Task: estimate the DFT (LDA) result for the (11-20) surface of Al3CuNi (P3m1, #156) (4.1 Å film).
Answer: average DOS within approximately ±0.2 eV of the Fermi level 0.477 states/eV per atom

Q: What does rev-vdW-DF2 give for the (11-20) surface of WC-type NbN (P-6m2, #187) (5.9 Å film)?
A: The average DOS within approximately ±0.2 eV of the Fermi level is 0.619 states/eV per atom.

Task: estimate the DFT (PBEsol) result for the (010) surface of NbTiZrN3 (Imm2, #44) (6.6 Å film).
Answer: average DOS within approximately ±0.2 eV of the Fermi level 0.405 states/eV per atom

Q: What does revPBE give for the (001) surface of PdCoSi2 (P21, #4) (9.2 Å film)?
A: The average DOS within approximately ±0.2 eV of the Fermi level is 0.568 states/eV per atom.

Task: estimate the revPBE result for the (10-10) surface of Ti2HfC3 (P-3m1, #164) (10.9 Å film).
Answer: average DOS within approximately ±0.2 eV of the Fermi level 0.467 states/eV per atom

Q: What does DFT (PBEsol) give for the (110) surface of Cu3Ni (Pmmm, #47) (6.1 Å film) (remark: doubtful)?
A: The average DOS within approximately ±0.2 eV of the Fermi level is 0.479 states/eV per atom.

Task: estimate the PBE+D3(BJ) result for a freestanding sheet of WNbSe3S (Cm, #8) (2 layers).
Answer: average DOS within approximately ±0.2 eV of the Fermi level 0.626 states/eV per atom

Task: estimate the DFT (PBE) result for the (11-20) surface of MoTaCN (P3m1, #156) (4.4 Å film).
Answer: average DOS within approximately ±0.2 eV of the Fermi level 0.421 states/eV per atom